DFT results

formula; symmetry; system; method; remark; result
trigonal tantalum heminitride (Ta2N); #162; point defect C_{i}, another low-energy site, C takes the site of one N and kicks it out, C with 6 Ta neighbors and 0.04 Å from the nearest ideal N site, host N off-lattice; r2SCAN+rVV10 on rescaled r2SCAN geometries; "not checked against measurements; the lowest interstitial has a host atom off its site, which may take a high barrier to reach"; energy relative to r2SCAN's most stable site (C next to 6 Ta, host N displaced off the lattice sites), without zero-point energy 0.10 eV
hexagonal titanium (Ti); #194; point defect He_{i}, competing low-energy geometry, He–Ti coordination number 4, d(He–nearest ideal Ti site) = 1.65 Å; RPBE on rescaled r2SCAN geometries; not checked against measurements; energy relative to the most stable r2SCAN site (He with 3 Ti neighbors) excluding zero-point energy 0.19 eV
tetragonal Nb4N3; #139; point defect O_{i}, competing low-energy geometry, O–Nb coordination number 6, d(O–nearest ideal Nb site) = 2.07 Å; r2SCAN meta-GGA; "not checked against measurements; the lowest interstitial has a host atom off its site, which may take a high barrier to reach"; energy relative to r2SCAN's most stable site (O next to 6 Nb, host N displaced off the lattice sites), without zero-point energy 0.17 eV
ZrSi2; Cmcm; interstitial S, another low site, S takes a site of Si and pushes that atom out, S next to 3 Si and 4 Zr, host Si displaced off the lattice sites, 0.42 Å from the nearest ideal Si site; r2SCAN meta-GGA; not checked against measurements; energy relative to r2SCAN's most stable site (S next to 3 Si and 4 Zr, host Si displaced off the lattice sites), without zero-point energy 0.10 eV
cubic nickel monoaluminide (NiAl); #221; point defect I_{i}, secondary low-energy I kick-out site at Al, 8 Ni + 7 Al nearest neighbours, ejected Al relocated to an Ni site, distorted Ni sublattice, 0.19 Å off nearest ideal Al site; r2SCAN meta-GGA; "not checked against measurements; the lowest interstitial has a host atom off its site, which may take a high barrier to reach; the small cell strains the interstitial, raising its energy"; energy above the r2SCAN most stable configuration, I neighboured by 9 Ni and 6 Al with one Al atom shifted from its own site to an Ni site and host Ni displaced, ZPE not included 0.16 eV
TiAlN2; I41/amd; interstitial He, another low site, He next to 1 Al and 2 N, 0.95 Å from the nearest ideal Al site; PBEsol on rescaled r2SCAN geometries; not checked against measurements; site energy relative to the r2SCAN minimum (He surrounded by 2 Ti, 4 N and 2 Al), ZPE-uncorrected 0.15 eV
Mo3Si; Pm-3n; interstitial B, another low site, B next to 5 Mo and 2 Si, 1.51 Å from the nearest ideal Mo site; r2SCAN+rVV10 on rescaled r2SCAN geometries; not checked against measurements; ΔE without ZPE vs. the lowest-energy r2SCAN site (B next to 1 Si and 4 Mo) 0.07 eV
hexagonal cobalt metal (Co); #194; point defect F_{i}, FM, alternative low-energy site, F with 4 Co neighbors, 1.49 Å from the closest perfect-lattice Co position; RPBE; not checked against measurements; relative site energy vs. the most stable RPBE site, F next to 6 Co, ZPE not included 0.09 eV